InGaZnO<sub>4</sub> quenched into the amorphous state at 270 K ps⁻¹, Ga atom (with a share of the trapped electrons; neighbours O at 1.92, 1.93, 1.93 and 1.98 Å; nearest metal Ga at 2.78 Å; 1.87 Å from the defect) at an O vacancy (charge 0; the missing O was bonded to 1 In, 1 Ga and 2 Zn; nearest metals Zn at 1.8 Å, Ga at 1.9 Å, In at 2.0 Å, Zn at 2.5 Å and Zn at 3.7 Å) by r2SCAN meta-GGA (remark: not checked against measurements; a learned potential made the glass; with the core hole its sign may differ) => initial-state Ga 1s binding-energy shift (relative to its element's mean in the defect-free film) 0.29 eV, initial-state Ga 1s binding-energy shift (relative to the same atom without the defect) 0.41 eV
amorphous Ga<sub>2</sub>O<sub>3</sub> (a-Ga<sub>2</sub>O<sub>3</sub>), Ga atom (bonded to 4 O and 1 H; to 4 O without the defect; 1.66 Å from the defect) at an O vacancy holding one H (charge -1; as H on metal; the missing O was bonded to 3 Ga; nearest metals Ga at 1.7 Å, Ga at 1.8 Å, Ga at 2.5 Å, Ga at 3.0 Å and Ga at 3.7 Å) by r2SCAN meta-GGA (remark: not checked against measurements; a learned potential made the glass; metals trap two of the electrons, and in HSE06 such forms are almost never as stable as charge +1; without the cell's charged background, about 0.2 eV higher per unit of positive charge; with the core hole its sign may differ) => initial-state Ga 1s binding-energy shift (relative to its element's mean in the defect-free film) 0.24 eV, initial-state Ga 1s binding-energy shift (relative to the same atom without the defect) -0.01 eV